First-principles data

With r2SCAN+U+rVV10, we obtain for CsAgMnCl4 (space group P21/m) a mean Bader atomic volume of cesium of 37.6 Å3, a mean Bader atomic volume of silver of 20.6 Å3, a mean Bader atomic volume of manganese of 13.2 Å3 and a mean Bader atomic volume of chlorine of 31.2 Å3.
Calculations on monoclinic Ca4Ge3Pd4 (space group C2/c) with DFT (r2SCAN) yield a mean Bader atomic volume of calcium of 13.9 Å3, a mean Bader atomic volume of palladium of 24.9 Å3 and a mean Bader atomic volume of germanium of 23.4 Å3.
With r2SCAN+U, we obtain for monoclinic Ge2O27W9 (space group Cm) a mean Bader atomic volume of germanium of 23.1 Å3, a mean Bader atomic volume of tungsten of 9.2 Å3 and a mean Bader atomic volume of oxygen of 14.5 Å3.
Calculations on monoclinic ordered Ta0.5Nb2.5Ru2 (space group C2/m) with DFT (r2SCAN) yield a mean Bader atomic volume of tantalum of 14.6 Å3, a mean Bader atomic volume of niobium of 14.2 Å3 and a mean Bader atomic volume of ruthenium of 18.8 Å3.